Na2Mn3O7 (space group P-1), (1-10) surface
functional: r²SCAN
E$_{vac}$ − E$_{VBM}$: 3.08 eV

barium bismuth niobium oxide Ba$_2$BiNbO$_6$ (space group R-3), (11-20)-oriented surface
functional: r²SCAN
E$_{vac}$ − E$_{VBM}$: 5.64 eV

K2WO4 (space group C2/m), (20-1) surface
functional: r2SCAN+U
E$_{vac}$ − E$_{VBM}$: 5.11 eV

PbSn3O8 (space group Immm), (010) surface
functional: r²SCAN
E$_{vac}$ − E$_{VBM}$: 7.67 eV

mullite-type Bi$_2$Al$_4$O$_9$, (010)-oriented surface
functional: r²SCAN
E$_{vac}$ − E$_{VBM}$: 5.87 eV

PbHf(BO3)2 (space group R-3), (0001) surface
functional: r²SCAN
E$_{vac}$ − E$_{VBM}$: 5.42 eV

AgBiP2Se6 (space group R-3), (0001) surface
functional: r2SCAN+rVV10
E$_{vac}$ − E$_{VBM}$: 5.86 eV

Tm$_2$TeO$_6$ (space group P4$_2$/mnm), (110)-oriented surface
functional: r²SCAN
remark: 4f levels left out
E$_{vac}$ − E$_{VBM}$: 6.70 eV

cesium bismuth selenide CsBi$_3$Se$_5$ (space group Pnma), (100)-oriented surface
functional: r2SCAN+rVV10
E$_{vac}$ − E$_{VBM}$: 4.42 eV

KU$_2$P$_3$O$_{14}$ (space group Pbcn), (011)-oriented surface
functional: r²SCAN
E$_{vac}$ − E$_{VBM}$: 7.26 eV

actinium iron oxide AcFeO$_3$ (space group Pm-3m), (110)-oriented surface
functional: r2SCAN+U
E$_{vac}$ − E$_{VBM}$: 5.76 eV

CdCo$_2$O$_4$ spinel, (100)-oriented surface, ISPIN = 1
functional: r2SCAN+U
E$_{vac}$ − E$_{VBM}$: 5.33 eV

Nd$_2$Te$_4$O$_{11}$ (space group C2/c), (001)-oriented surface
functional: r²SCAN
remark: 4f levels left out
E$_{vac}$ − E$_{VBM}$: 5.77 eV

Ag$_2$SiO$_3$ (space group Cmc2$_1$), (110)-oriented surface
functional: r²SCAN
E$_{vac}$ − E$_{VBM}$: 6.76 eV

SbAs$_3$Te$_6$ (space group P2$_1$/m), (10-2)-oriented surface
functional: r2SCAN+rVV10
E$_{vac}$ − E$_{VBM}$: 4.81 eV

ZnAl$_2$Se$_2$S$_2$ (space group C2), (100)-oriented surface
functional: r2SCAN+rVV10
E$_{vac}$ − E$_{VBM}$: 6.25 eV

Ga$_2$GeSe (space group P-4m2), (112)-oriented surface
functional: r2SCAN+rVV10
E$_{vac}$ − E$_{VBM}$: 5.10 eV

Cs$_4$P$_2$Se$_9$ (space group C2/c), (010)-oriented surface
functional: r²SCAN
E$_{vac}$ − E$_{VBM}$: 4.44 eV

InSbSe$_3$ (space group Pnma), (001)-oriented surface
functional: r2SCAN+rVV10
E$_{vac}$ − E$_{VBM}$: 5.76 eV

Ga2GeTe (space group P-4m2), (112) surface
functional: r2SCAN+rVV10
E$_{vac}$ − E$_{VBM}$: 4.94 eV

ZnIn$_2$GeAs$_4$ (space group I-42m), (102)-oriented surface
functional: r2SCAN+rVV10
E$_{vac}$ − E$_{VBM}$: 5.09 eV

antifluorite Rb$_2$S, (111)-oriented surface
functional: r²SCAN
E$_{vac}$ − E$_{VBM}$: 3.02 eV

Ba2OTe (space group P4/nmm), (001) surface
functional: r2SCAN+rVV10
E$_{vac}$ − E$_{VBM}$: 4.08 eV

potassium platinum selenide K$_2$PtSe$_2$ (space group Immm), (011)-oriented surface
functional: r2SCAN+rVV10
E$_{vac}$ − E$_{VBM}$: 3.37 eV